Computed values

An O atom (neighbours In at 2.06 Å (which has 4 O), In at 2.12 Å (5 O), In at 2.15 Å (6 O); 2.56 Å from the defect) at an O vacancy with one H 2.3 Å away (charge 0; as H on metal; the missing O was bonded to 3 In; the metals nearest to the vacant site are In at 1.9 Å, In at 2.1 Å, In at 2.2 Å, In at 2.9 Å and In at 3.3 Å) in amorphous In-Zn oxide (In:Zn = 5:1) was studied in HSE06 on r2SCAN geometries (remark: not checked against measurements; a learned potential made the glass; it may ionize in a larger cell; this form is never the stable one in HSE06), where its ¹⁷O isotropic hyperfine coupling constant equals -70.0 MHz, its smallest-magnitude principal value of the ¹⁷O hyperfine tensor equals -54.0 MHz, its ¹⁷O hyperfine coupling Ayy (intermediate-magnitude principal value) equals -54.0 MHz and its largest-magnitude principal component of the oxygen-17 hyperfine interaction equals -103 MHz.

Within r²SCAN, an O atom (neighbours Ga at 1.88 Å (which has 3 O), Ga at 1.90 Å (4 O), Ga at 1.95 Å (4 O); 2.96 Å from the defect) at an O vacancy with one H 2.2 Å away (charge 0; as H on metal; the missing O was bonded to 2 In and 1 Ga; the metals nearest to the vacant site are Ga at 1.7 Å, In at 2.0 Å, In at 2.4 Å, Ga at 3.4 Å and Zn at 3.5 Å) in amorphous mixed oxide of indium, gallium and zinc in the atomic proportions 3:1:2 (remark: not checked against measurements; a learned potential made the glass; this form is never the stable one in HSE06) is found to have a ¹⁷O isotropic hyperfine coupling constant of -46.5 MHz, a smallest-magnitude principal value of the ¹⁷O hyperfine tensor of -37.7 MHz, a ¹⁷O hyperfine coupling Ayy (intermediate-magnitude principal value) of -38.1 MHz and a largest-magnitude principal component of the oxygen-17 hyperfine interaction of -63.7 MHz.

An O atom (neighbours Zn at 2.02 Å (which has 4 O), In at 2.07 Å (6 O), Zn at 2.14 Å (5 O), In at 2.18 Å (4 O); 5.28 Å from the defect) at an O vacancy holding one H (charge 0; as H on metal; the missing O was bonded to 2 Ga and 1 Zn; nearest metals Ga at 1.7 Å, Zn at 2.0 Å, Ga at 2.3 Å, Zn at 3.0 Å and Zn at 3.4 Å) in amorphous InGaZnO4 of low density (5.24 g/cm³) was studied in r²SCAN (remark: not checked against measurements; a learned potential made the glass; it may ionize in a larger cell; this form is never the stable one in HSE06), where its ¹⁷O isotropic hyperfine coupling constant equals -67.0 MHz, its smallest-magnitude principal value of the ¹⁷O hyperfine tensor equals -52.8 MHz, its ¹⁷O hyperfine coupling Ayy (intermediate-magnitude principal value) equals -52.9 MHz and its largest-magnitude principal component of the oxygen-17 hyperfine interaction equals -95.2 MHz.

An O atom (neighbours Ga at 2.05 Å (which has 5 O), In at 2.14 Å (5 O), In at 2.16 Å (6 O), In at 2.25 Å (4 O); 5.12 Å from the defect) at an O vacancy with one H 6.0 Å away (charge 0; as H on metal; the missing O was bonded to 1 In and 2 Ga; the metals nearest to the vacant site are In at 2.0 Å, Zn at 2.2 Å, Ga at 2.5 Å, Ga at 3.0 Å and In at 3.1 Å) in amorphous In-Ga-Zn oxide (In:Ga:Zn = 2:3:1) was studied in HSE06 on r2SCAN geometries (remark: not checked against measurements; a learned potential made the glass; this form is never the stable one in HSE06), where its ¹⁷O isotropic hyperfine coupling constant equals -70.2 MHz, its smallest-magnitude principal value of the ¹⁷O hyperfine tensor equals -57.6 MHz, its ¹⁷O hyperfine coupling Ayy (intermediate-magnitude principal value) equals -57.7 MHz and its largest-magnitude principal component of the oxygen-17 hyperfine interaction equals -95.2 MHz.